DFT results

crystal; space group; system; functional; defect formation enthalpy ΔH_f [eV]
RbC; Pnma, No. 62; neutral interstitial H atom (H_i), 32-atom simulation cell, Rb-rich chemical potentials; DFT-HSE06; 1.15